Computed values

- SnSi6C7 (R3m): GGA-PBEsol calculated largest energy gap near the Fermi level 0.547 eV, calculated HOMO-LUMO energy gap ΔE$_{HL}$ 0.547 eV
- In$_2$Al$_4$P$_3$As$_3$ (Cm), neutral P antisite on the Al site (P$_{\mathrm{Al}}$) (site 3 of 4), supercell of 36 atoms: HSE06@PBE calculated largest energy gap near the Fermi level 0.820 eV, calculated HOMO-LUMO energy gap ΔE$_{HL}$ 0.649 eV
- GeSi$_3$ (P-3m1): r²SCAN calculated largest energy gap near the Fermi level 0.589 eV, calculated HOMO-LUMO energy gap ΔE$_{HL}$ 0.589 eV
- ScGaAl$_2$N$_4$ (P3m1), neutral Al antisite on the Ga site (Al$_{\mathrm{Ga}}$), supercell of 32 atoms: PBE0 calculated largest energy gap near the Fermi level 5.117 eV, calculated HOMO-LUMO energy gap ΔE$_{HL}$ 5.117 eV
- InAlN$_2$ (P3m1), neutral Al vacancy (V$_{\mathrm{Al}}$), supercell of 36 atoms: GGA-PBE (remark: doubtful: the moment doesn't fit the electron count, so bands are partly filled on this k-mesh) calculated largest energy gap near the Fermi level 0.736 eV, calculated HOMO-LUMO energy gap ΔE$_{HL}$ 0.000 eV [measured: Al0.5In0.5N (alloy, wurtzite, P63mc): optical gap 2.56 eV (film, sputtered on sapphire, degenerate n-type 10^20-10^21 cm-3, Burstein-Moss shifted)]
- Mg$_3$NH$_3$ (Pm-3m), neutral H vacancy (V$_{\mathrm{H}}$), supercell of 56 atoms: HSE06@PBE calculated largest energy gap near the Fermi level 2.011 eV, calculated HOMO-LUMO energy gap ΔE$_{HL}$ 1.621 eV, highest spin magnetic moment among all atomic sites 0.019 Bohr magnetons
- 3C-SiC (F-43m), B dopant on a C site (B$_{\mathrm{C}}$), 1-in-27 replacement: GGA-PBEsol (remark: doubtful: the moment doesn't fit the electron count, so bands are partly filled on this k-mesh) calculated largest energy gap near the Fermi level 0.873 eV, calculated HOMO-LUMO energy gap ΔE$_{HL}$ 0.000 eV [measured: undoped SiC (3C, F-43m): band gap 2.36 eV (300 K)]
- ScCu2GaO4 (P-3m1): PBEsol0 calculated largest energy gap near the Fermi level 3.117 eV, calculated HOMO-LUMO energy gap ΔE$_{HL}$ 3.117 eV